r2SCAN+rVV10 predicts that KNaSbAsF10 [P1] has a position of the hole polaron level relative to the valence band edge of 3.91 eV and a hole self-trapping energy of 2.16 eV.

r²SCAN gives NaPaO3 [R-3] a position of the hole polaron level relative to the valence band edge of 1.25 eV and a hole self-trapping energy of 0.48 eV.